Task: estimate the MACE-MPA-0 (machine-learned potential) result for a neutral yttrium vacancy defect (VY) (14-fold site) in Ni2 Sn1 Y5 (Fmmm, orthorhombic) (32-atom supercell, referenced to the pure elements).
Answer: E$_{form}$ 1.1 eV

Task: estimate the PET-MAD-S 1.6 (machine-learned potential) result for a neutral fluorine vacancy defect (VF) (site 3 of 3) in F8 O1 W2 (C2/m, monoclinic) (33-atom supercell, referenced to the pure elements) (remark: doubtful: it includes the strain energy of another functional's geometry).
Answer: E$_{form}$ 4.7 eV

Task: estimate the PET-OMat-S (machine-learned potential) result for a neutral Pt vacancy (site 4 of 4) in Sc2MnPt9 (P4/mmm) (24-atom cell, from the pure elements).
Answer: E$_{form}$ 1.6 eV

Q: What does rVV10 give for a neutral tungsten vacancy defect (VW) in Nb1 Se8 Ti1 W2 (P$\bar{6}$m2, hexagonal) (36-atom supercell, referenced to the pure elements)?
A: The E$_{form}$ is 4.1 eV.

Task: estimate the optB88-vdW result for a neutral O interstitial in LaPd2O4 (I41/a) (28-atom cell, from the pure elements) (remark: doubtful: it includes the strain energy of another functional's geometry).
Answer: E$_{form}$ 1.5 eV

Q: What does SevenNet-l3i5 (machine-learned potential) give for the neutral aluminum self-interstitial (Al$_\text{i}$) in Al4 Ce1 Ge2 Pt1 (R$\bar{3}$m, rhombohedral) (32-atom supercell, referenced to the pure elements)?
A: The E$_{form}$ is 0.4 eV.

Task: estimate the DFT-LDA result for a neutral Ag-on-Mg antisite in MgAu5Ag2 (C2/m) (32-atom cell, from the pure elements) (remark: doubtful: it includes the strain energy of another functional's geometry).
Answer: E$_{form}$ 1.6 eV

Task: estimate the r²SCAN result for a neutral lead-on-chromium antisite defect (PbCr) in Cr2 K2 O8 Pb1 (R$\bar{3}$m, rhombohedral) (26-atom supercell, referenced to the pure elements) (remark: doubtful: the cell's symmetry or starting geometry may have kept it from a lower structure).
Answer: E$_{form}$ 10.1 eV

Q: What does TM give for a neutral niobium vacancy defect (VNb) (site 3 of 3) in N4 Nb3 Ta1 (Amm2, orthorhombic) (24-atom supercell, referenced to the pure elements) (remark: doubtful: it includes the strain energy of another functional's geometry)?
A: The E$_{form}$ is 3.9 eV.

Q: What does HSE give for a neutral nickel vacancy defect (VNi) in Ca2 Ni2 Zn1 (Immm, orthorhombic) (40-atom supercell, referenced to the pure elements) (remark: doubtful: it includes the strain energy of another functional's geometry)?
A: The E$_{form}$ is 0.9 eV.

Q: What does HSE give for a neutral antimony-on-titanium antisite defect (SbTi) (site 1 of 2) in C2 Sb1 Si1 Ti4 (P$\bar{6}$m2, hexagonal) (32-atom supercell, referenced to the pure elements) (remark: doubtful: it includes the strain energy of another functional's geometry)?
A: The E$_{form}$ is 5.4 eV.

Q: What does r²SCAN give for a neutral niobium-on-arsenic antisite defect (NbAs) in As2 Nb5 Si1 (C2/c, monoclinic) (32-atom supercell, referenced to the pure elements)?
A: The E$_{form}$ is 2.6 eV.

Q: What does r²SCAN+D3(BJ) give for a neutral indium vacancy defect (VIn) (site 2 of 3) in As1 In3 N1 Sb1 (Cm, monoclinic) (36-atom supercell, referenced to the pure elements)?
A: The E$_{form}$ is 2.1 eV.

Q: What does r²SCAN-L give for a neutral tantalum-on-tungsten antisite defect (TaW) in Mo2 Ta1 W1 (P4/mmm, tetragonal) (32-atom supercell, referenced to the pure elements) (remark: doubtful: it includes the strain energy of another functional's geometry)?
A: The E$_{form}$ is -0.3 eV.

Q: What does PET-OMat-S (machine-learned potential) give for a neutral Pd-on-Sn antisite in YPd5Sn (P4/mmm) (28-atom cell, from the pure elements)?
A: The E$_{form}$ is 2.5 eV.

Q: What does PET-OMAD-S (machine-learned potential) give for a neutral sulfur vacancy defect (VS) (site 4 of 4) in Cd1 Hg1 S1 Se1 (Cm, monoclinic) (32-atom supercell, referenced to the pure elements)?
A: The E$_{form}$ is 1.8 eV.

Task: estimate the r²SCAN result for a neutral carbon-on-nitrogen antisite defect (CN) (site 1 of 5) in C1 N5 Nb1 Ti5 (P3m1, trigonal) (48-atom supercell, referenced to the pure elements).
Answer: E$_{form}$ 1.6 eV

Task: estimate the SevenNet-l3i5+D3(BJ) (machine-learned potential) result for the neutral fluorine self-interstitial (F$_\text{i}$) in F6 Na2 Rh1 (P$\bar{3}$1m, trigonal) (27-atom supercell, referenced to the pure elements).
Answer: E$_{form}$ 0.3 eV

Q: What does r²SCAN give for neutral carbon in an interstitial position (C$_\text{i}$) in Cu3 O4 Y1 (Pm$\bar{3}$n, cubic) (32-atom supercell, referenced to the pure elements)?
A: The E$_{form}$ is 3.9 eV.

Task: estimate the PET-MAD-S 1.6 (machine-learned potential) result for a neutral Y vacancy in YRhAu2 (P4/mmm) (32-atom cell, from the pure elements).
Answer: E$_{form}$ 3.7 eV

Task: estimate the GGA-PBEsol result for a neutral tin-on-tellurium antisite defect (SnTe) (site 3 of 4) in Ge1 Se1 Sn2 Te2 (P3m1, trigonal) (48-atom supercell, referenced to the pure elements) (remark: doubtful).
Answer: E$_{form}$ 1.2 eV

Q: What does HSE give for a neutral hafnium vacancy defect (VHf) in Ba2 Hf2 O7 Sr1 (I4/mmm, tetragonal) (24-atom supercell, referenced to the pure elements) (remark: doubtful: it includes the strain energy of another functional's geometry)?
A: The E$_{form}$ is 18.1 eV.

Task: estimate the r²SCAN result for a neutral In vacancy in BaYIn2 (P4/mmm) (32-atom cell, from the pure elements).
Answer: E$_{form}$ 1.4 eV

Task: estimate the PET-OMat-S (machine-learned potential) result for a neutral Cu interstitial in PdAu3Cu2In3 (P-62m) (27-atom cell, from the pure elements).
Answer: E$_{form}$ 0.4 eV

Task: estimate the SevenNet-l3i5 (machine-learned potential) result for a neutral Au vacancy in AuInSb (P3m1) (27-atom cell, from the pure elements) (remark: doubtful: it relaxed to a cell whose proportions differ from the given one's by over 8%).
Answer: E$_{form}$ 0.7 eV

Q: What does DFT-LDA give for a neutral potassium vacancy defect (VK) in C6 Cu1 Fe1 K2 N6 (P$\bar{1}$, triclinic) (32-atom supercell, referenced to the pure elements) (remark: doubtful: it includes the strain energy of another functional's geometry)?
A: The E$_{form}$ is 4.5 eV.

Task: estimate the GGA-PBEsol result for a neutral lutetium vacancy defect (VLu) in Lu1 N2 Nb1 (P6$_{3}$/mmc, hexagonal) (32-atom supercell, referenced to the pure elements).
Answer: E$_{form}$ 4.8 eV

Task: estimate the HSE result for a neutral zirconium vacancy defect (VZr) (site 1 of 3) in C1 N4 Zr5 (Immm, orthorhombic) (30-atom supercell, referenced to the pure elements) (remark: doubtful: it includes the strain energy of another functional's geometry).
Answer: E$_{form}$ 3.2 eV

Task: estimate the GGA-PBEsol result for the neutral silicon self-interstitial (Si$_\text{i}$) in Ge1 Si2 Ti5 (Ama2, orthorhombic) (32-atom supercell, referenced to the pure elements).
Answer: E$_{form}$ -0.5 eV

Q: What does HSE give for a neutral silicon vacancy defect (VSi) in calcium hexafluorosilicate (Fm$\bar{3}$m, cubic) (32-atom supercell, referenced to the pure elements) (remark: doubtful: it includes the strain energy of another functional's geometry)?
A: The E$_{form}$ is 23.0 eV.

Task: estimate the OFR2 result for the neutral sulfur self-interstitial (S$_\text{i}$) in Pt3 Rb2 S4 (Fmmm, orthorhombic) (36-atom supercell, referenced to the pure elements) (remark: doubtful: it includes the strain energy of another functional's geometry).
Answer: E$_{form}$ 0.3 eV

Task: estimate the PET-OMAD-S (machine-learned potential) result for a neutral Cd interstitial in CdHg2Zn3S6 (P3m1) (48-atom cell, from the pure elements).
Answer: E$_{form}$ 1.0 eV